Computed values

LaY2In2 [P-1, #2] | DFT (r2SCAN) | average Bader charge of La: 1.12 e | average Bader charge of Y: 1.07 e | average Bader charge of In: -1.63 e
Y4RhTe3 [P2/c, #13] | r2SCAN+rVV10 | average Bader charge of Y: 1.69 e | average Bader charge of Rh: -2.49 e | average Bader charge of Te: -1.42 e
Hf4Ir3Cu [I4/mmm] | DFT (r2SCAN) | average Bader charge of Hf: 1.70 e | average Bader charge of Ir: -2.08 e | average Bader charge of Cu: -0.58 e
BF3 (trifluoroborane) [P2_1/c, #14] | r2SCAN+rVV10 | average Bader charge of B: 2.51 e | average Bader charge of F: -0.84 e
Ti4C3S [P6_3/mmc, #194] | DFT (r2SCAN) | average Bader charge of Ti: 1.73 e | average Bader charge of C: -1.89 e | average Bader charge of S: -1.25 e
Bi4V2O11 [C2, #5] | DFT (r2SCAN) | average Bader charge of Bi: 2.00 e | average Bader charge of V: 2.28 e | average Bader charge of O: -1.14 e
CrPt12Sn3 [P4/mmm] | DFT (r2SCAN) | average Bader charge of Cr: 1.18 e | average Bader charge of Pt: -0.41 e | average Bader charge of Sn: 1.24 e
C15H15MnN4O5 [P-1, #2] | r2SCAN+rVV10 | average Bader charge of Mn: 1.28 e | average Bader charge of C: 0.48 e | average Bader charge of O: -1.22 e | average Bader charge of N: -0.84 e | average Bader charge of H: 0.07 e
Ba2LaAg2TaO8 [P4/mmm] | DFT (r2SCAN) | average Bader charge of Ag: 0.90 e | average Bader charge of Ba: 1.62 e | average Bader charge of La: 2.12 e | average Bader charge of Ta: 2.98 e | average Bader charge of O: -1.27 e
PrPdP [P63/mmc] | DFT (r2SCAN) | average Bader charge of Pr: 1.70 e | average Bader charge of Pd: -0.64 e | average Bader charge of P: -1.06 e
C2H7O8P2Yb [P-1, #2] | r2SCAN+rVV10 | average Bader charge of Yb: 2.29 e | average Bader charge of H: 0.38 e | average Bader charge of C: -0.37 e | average Bader charge of P: 3.64 e | average Bader charge of O: -1.44 e
CsTi5Te8 [C2/m, #12] | r2SCAN+rVV10 | average Bader charge of Cs: 0.77 e | average Bader charge of Ti: 1.41 e | average Bader charge of Te: -0.98 e
HoNiB4 [I4/mmm, #139] | DFT (r2SCAN) | average Bader charge of Ho: 1.80 e | average Bader charge of Ni: -0.11 e | average Bader charge of B: -0.42 e
BiCu2O4 [Fddd, #70] | r2SCAN+U | average Bader charge of Bi: 2.14 e | average Bader charge of Cu: 1.19 e | average Bader charge of O: -1.13 e
TlSnPS4 [Pna2_1, #33] | r2SCAN+rVV10 | average Bader charge of Tl: 0.68 e | average Bader charge of Sn: 1.14 e | average Bader charge of P: 1.57 e | average Bader charge of S: -0.85 e
MgCo2Sn2 [Pmmn] | DFT (r2SCAN) | average Bader charge of Mg: 1.58 e | average Bader charge of Co: -0.69 e | average Bader charge of Sn: -0.10 e
NbRhPdCu [I-4m2] | DFT (r2SCAN) | average Bader charge of Nb: 1.43 e | average Bader charge of Rh: -0.70 e | average Bader charge of Pd: -0.64 e | average Bader charge of Cu: -0.09 e
ScMgPd [P-62m] | DFT (r2SCAN) | average Bader charge of Sc: 1.52 e | average Bader charge of Mg: 1.42 e | average Bader charge of Pd: -2.94 e
Nb4Ir5In [P4/mmm, #123] | DFT (r2SCAN) | average Bader charge of Nb: 1.28 e | average Bader charge of Ir: -1.17 e | average Bader charge of In: 0.71 e
Pd2PtAu9 [P4/mmm] | DFT (r2SCAN) | average Bader charge of Pd: 0.08 e | average Bader charge of Pt: -0.11 e | average Bader charge of Au: -0.01 e
Bi5Sb7 [Cm, #8] | r2SCAN+rVV10 | average Bader charge of Bi: 0.23 e | average Bader charge of Sb: -0.17 e
Li3AlF6 [Pna21] | DFT (r2SCAN) | average Bader charge of Li: 0.92 e | average Bader charge of Al: 2.64 e | average Bader charge of F: -0.90 e
SrSO3 (strontium sulfite) [P2_1/m, #11] | DFT (r2SCAN) | average Bader charge of Sr: 1.69 e | average Bader charge of S: 2.59 e | average Bader charge of O: -1.43 e
Cs3MgH5 [I4/mcm, #140] | DFT (r2SCAN) | average Bader charge of Cs: 0.78 e | average Bader charge of Mg: 1.60 e | average Bader charge of H: -0.79 e